SevenNet-0+D3(BJ) (machine-learned potential) predicts that a Ti<sub>Ga</sub> center in Sc<sub>2</sub>InGaN<sub>4</sub> (space group P2<sub>1</sub>/m) (1 out of 4) has an energy of substitution of -3.1 eV.

PBE+D3(BJ) gives a Se<sub>I</sub> center (site 1 of 2) in 4H-CdI<sub>2</sub> (1 out of 16) an energy of substitution of 1.9 eV.

DFT-LDA predicts that an Ag<sub>Hg</sub> center in Cs<sub>2</sub>HgS<sub>2</sub> (space group P2<sub>1</sub>/c) (1 out of 6) (remark: doubtful: it includes the strain energy of another functional's geometry) has an energy of substitution of 1.1 eV.

DFT (PBEsol) gives a Bi<sub>Sn</sub> center in HfSnO<sub>4</sub> (space group Pmn2<sub>1</sub>) (1 out of 4) (remark: doubtful: it includes the strain energy of another functional's geometry) an energy of substitution of 2.8 eV.

DFT (r2SCAN) predicts that an Ag<sub>Pt</sub> center in PtNiSi<sub>2</sub> (space group P4mm) (1 out of 8) has an energy of substitution of 2.6 eV.

PBE+D3(BJ) gives a Pb<sub>Sb</sub> center (next to 2 Se and 4 Te) in BiSb<sub>3</sub>Se<sub>3</sub>Te<sub>3</sub> (space group P1) (1 out of 9) (remark: doubtful) an energy of substitution of -0.3 eV.

DFT (PBEsol) gives Bi substituting for Te in Pb2STe (space group R-3m) (1 in 7) an energy of substitution of 1.7 eV.

DFT (r2SCAN) predicts that a Sn<sub>In</sub> center (site 2 of 2) in In<sub>5</sub>GaN<sub>6</sub> (space group P31m) (1 out of 15) has an energy of substitution of 0.7 eV.

SevenNet-l3i5 (machine-learned potential) gives a Ge<sub>Sb</sub> center in zinc-blende InSb (1 out of 16) an energy of substitution of 0.4 eV.

DFT-LDA predicts that Na substituting for Hf in HfZrC (space group Pmn21) (1 in 8) has an energy of substitution of 3.7 eV.

SevenNet-0 (machine-learned potential) predicts that a Co<sub>Pt</sub> center in L12 YPt<sub>3</sub> (space group Pm-3m) (1 out of 24) has an energy of substitution of 1.3 eV.

PBEsol+D3(BJ) gives a Ga<sub>Si</sub> center in SrAl<sub>2</sub>Si<sub>2</sub> (space group P-3m1) (1 out of 12) (remark: doubtful: it includes the strain energy of another functional's geometry) an energy of substitution of 0.6 eV.

PBE+D3(BJ) predicts that a P<sub>Se</sub> center in ordered WS<sub>1.75</sub>Se<sub>0.25</sub> (space group P3m1) (1 out of 4) has an energy of substitution of 1.2 eV.

DFT (PBEsol) gives an As<sub>Ge</sub> center (next to 6 Li) in Li<sub>2</sub>SrHfGe<sub>2</sub> (space group P-62m) (1 out of 12) an energy of substitution of -0.8 eV.

DFT (PBE) predicts that a Sn<sub>Si</sub> center in NaAlSi (space group Cmme) (-1% biaxial strain in the (110) plane, 1/8 doping) has an energy of substitution of 0.1 eV.

r2SCAN+rVV10 gives a Si<sub>Ga</sub> center (site 2 of 2) in Ga<sub>2</sub>NbSbO<sub>8</sub> (space group Cm) (1 out of 8) an energy of substitution of -0.6 eV.

PET-OMat-S (machine-learned potential) predicts that a Zn<sub>Si</sub> center (next to 1 Mo, 5 Pt and 2 Si) in MoPt<sub>2</sub>Si<sub>3</sub> (space group Pmc2<sub>1</sub>) (1 out of 12) has an energy of substitution of 0.7 eV.

MACE-MPA-0 (machine-learned potential) predicts that an O<sub>N</sub> center in willemite-II Si<sub>3</sub>N<sub>4</sub> (space group I-43d) (1 out of 16) has an energy of substitution of -1.9 eV.

MACE-MPA-0+D3(BJ) (machine-learned potential) gives a Br<sub>Se</sub> center in 2H-WSe<sub>2</sub> (1 out of 16) an energy of substitution of 0.4 eV.

LAK predicts that a Co<sub>Si</sub> center (next to 1 Si and 3 Sn) in Si<sub>3</sub>CSn<sub>2</sub> (space group P3m1) (1 out of 12) (remark: doubtful: it includes the strain energy of another functional's geometry) has an energy of substitution of 1.5 eV.

WC gives a Lu<sub>Sr</sub> center in SrCu<sub>2</sub>O<sub>3</sub> (space group Pmmn) (1 out of 8) (remark: doubtful: it includes the strain energy of another functional's geometry) an energy of substitution of -1.5 eV.

MACE-MPA-0 (machine-learned potential) gives a Na<sub>K</sub> center (site 1 of 2) in KAuC<sub>2</sub>N<sub>2</sub> (space group R-3) (1 out of 6) an energy of substitution of 0.4 eV.

MACE-MPA-0 (machine-learned potential) predicts that a C<sub>N</sub> center (next to 1 Ge and 2 Si) in ordered Ge<sub>1.5</sub>Si<sub>1.5</sub>N<sub>4</sub> (space group P-6) (1 out of 24) has an energy of substitution of 2.5 eV.

DFT (PBE) gives a Cd<sub>Ga</sub> center in ordered Ga<sub>0.5</sub>Al<sub>0.5</sub> (space group Aem2) (1 out of 16) an energy of substitution of 0.5 eV.